We ran r²SCAN+rVV10 on barium-doped HfO2, antipolar orthorhombic phase (Pbca), 6.25% of cation sites doped, 3.12% of oxygen sites vacant as compensation (in-plane lattice fixed to the polar phase's (111) plane at 0% biaxial strain, most stable orientation of this phase, one Hf30Ba2O62 special quasirandom structure) and found that its ECN(Ba) is 7.1, its average first-shell bond length of Ba is 2.626 Å, its ECN(Hf) is 6.6, its average first-shell bond length of Hf is 2.128 Å, its ECN(O) is 3.3 and its average first-shell bond length of O is 2.128 Å.